First-principles data

formula	space group	functional	volume [Å³ per atom]
V₂Ni₆Ir	C2/m, no. 12	r2SCAN	11.3
Sc₃TaFe₈	P3m1, no. 156	r2SCAN	14.3
PaAsTe	I4/mmm	r²SCAN+rVV10	25.1
ScMoAl	Imma, no. 74	r2SCAN	18.0